Task: estimate the ωB97X-D3(BJ) result for the gas-phase silylation Mo(CH2CHCH2)Cp(CO)2 + SiHCl3 → Mo(SiCl3)Cp(CO)2 + CH3CHCH2.
Answer: distance between the newly bonded H and C atoms in the second product 1.10 Å and Mayer bond order between the newly bonded H and C atoms in the second product 0.96

Task: estimate the ωB97X-D3(BJ) result for the transition state of the gas-phase protolysis Ru(dmpd)2 + N2H4 → Ru(NH2NH)(dmpd) + Hdmpd (singlet path; Hdmpd: 2,4-dimethyl-1,3-pentadiene, dmpd: 2,4-dimethylpentadienyl).
Answer: H···C separation in the nascent bond 1.27 Å and Mayer bond order of the developing hydrogen–carbon bond 0.67

Q: What does ωB97X-D3(BJ) give for the transition state of the gas-phase addition MoO2(acac)2 + HCHO → Mo(HCOO)(acac)2(OH) (triplet path, step 2 of 2; acac: acetylacetonate)?
A: The H-C internuclear distance for the bond broken in going from reactants to products is 1.35 Å, the Mayer bond index of the H-C bond that the reaction cleaves is 0.54, the r(H–O) for the bond made in the reaction is 1.41 Å, the Mayer bond order of the new H–O bond made by the reaction is 0.28, the r(C–O) for the bond made in the reaction is 1.38 Å and the Mayer bond order of the new C–O bond made by the reaction is 0.93.

Task: estimate the ωB97X-D3(BJ) result for the product complex of the gas-phase protolysis Rh(EtCp)(CO)2 + N2H4 → Rh(NH2NH)(CO)2 + EtCpH (singlet; EtCpH: 1-ethylcyclopentadiene).
Answer: r(H–C) for the bond made in the reaction 1.11 Å and Mayer bond order of the new H–C bond made by the reaction 0.91

Q: What does ωB97X-D3(BJ) give for the product complex of the gas-phase protolysis Ru(CH2CHCH2)2(cod) + HI → Ru(CH2CHCH2)(cod)I + CH3CHCH2 (singlet; cod: 1,5-cyclooctadiene)?
A: The r(H–C) for the bond made in the reaction is 1.10 Å and the Mayer bond order of the new H–C bond made by the reaction is 0.95.

Q: What does ωB97X-D3(BJ) give for the Al(C2H5)3 + HBr → Al(C2H5)2Br + C2H6 TS (protolysis, gas phase) (S = 0 pathway)?
A: The H···C separation in the nascent bond is 1.78 Å and the Mayer bond order of the developing hydrogen–carbon bond is 0.13.

Task: estimate the ωB97X-D3(BJ) result for the transition state of the gas-phase protolysis MgCp2 + HCOOH → Mg(HCOO)Cp + CpH (S = 0 pathway).
Answer: H···C separation in the nascent bond 1.37 Å and Mayer bond order of the developing hydrogen–carbon bond 0.47